Formula & Space group & System & Theory & Result \\
\hline
InS & P63/mmc & cell parameters taken from InSe & PBE+D3(BJ) & mean distance to the nearest neighbour 2.573 Å; mean distance from the S site to its 3 nearest neighbours 2.573 Å \\
V2InC & P63/mmc & (0001) biaxial strain, ε = -3% & r²SCAN & volume 12.7 Å³/atom \\
TiVN2 & Pmm2 & +2% biaxial strain in the (010) plane, other dimensions held & LDA (VWN) & density of states within about 0.2 eV of the Fermi level 0.832 states/eV per atom; mean Fermi velocity 2.014 10⁵ m/s \\
PdNiSi & P-62m & - & GGA-PBE & formation energy -0.61 eV/atom \\
GaB3P2Sb2 & R3m & - & SevenNet-l3i5 (machine-learned potential) & elastic constant C44 48.90 GPa; Poisson's ratio (Hill average) 0.268; Vickers hardness (empirical estimate) 8.054 GPa; longitudinal speed of sound in a polycrystal 5.779 km/s; transverse speed of sound in a polycrystal 3.253 km/s; elastic Debye temperature 420.8 K \\
B3As2Sb & P3m1 & -2.4% uniaxial strain along [0001], other dimensions held & MACE-MPA-0 (machine-learned potential) & energy relative to the unstrained cell 8.074 meV/atom; uniaxial stress, positive in tension -7.186 GPa \\
Al2GaSbAs2 & Immm & external pressure of 2 GPa & GGA-PBEsol & lattice constant a 3.671 Å; lattice constant b 5.357 Å; lattice constant c 11.90 Å; density 5.608 g/cm³; mean distance to the nearest neighbour 2.587 Å; mean distance from the Sb site to its 6 nearest neighbours 2.822 Å \\
ordered Sn0.5Ge0.5 & F-43m & external pressure of 2 GPa & LDA & density of states within about 0.2 eV of the Fermi level 0.041 states/eV per atom \\